Computed values

| Crystal | Symmetry | Case | Theory | Intragranular κ<sub>lat</sub> along the a axis (grain size 100 nm) [W/(m K)] | b-axis lattice thermal conductivity of a single 100 nm grain [W/(m K)] | Lattice thermal conductivity κ<sub>L</sub> of an individual 100 nm crystallite along the c axis [W/(m K)] |
|---|---|---|---|---|---|---|
| CaB2C6 | Fmm2 | at 600 K | r2SCAN | 55 | 3.5 | 48 |
| AuS | C2/m | at 300 K | r2SCAN+rVV10 | 1.3 | 16 | 1.4 |
| orthorhombic calcium thioaluminate | Cccm, #66 | absolute temperature 600 K | r2SCAN | 2.8 | 1.0 | 0.88 |
| orthorhombic Ag<sub>2</sub>CdSiSe<sub>2</sub>S<sub>2</sub> | Fmm2, #42 | absolute temperature 300 K | r2SCAN | 0.53 | 0.55 | 0.36 |
| Ho-211 (BaHo<sub>2</sub>CuO<sub>5</sub>) | - | absolute temperature 300 K | r2SCAN | 2.9 | 3.4 | 2.5 |
| CoRhAsO6 | P-31c | at 600 K | r2SCAN+U | 6.0 | 6.0 | 2.9 |
| orthorhombic SrMgO<sub>2</sub> | Pnma, #62 | absolute temperature 300 K | r2SCAN | 4.9 | 7.4 | 3.5 |
| trigonal WMoSe<sub>2</sub>S<sub>2</sub> | P3m1, #156 | absolute temperature 600 K | r2SCAN+rVV10 | 21 | 21 | 0.24 |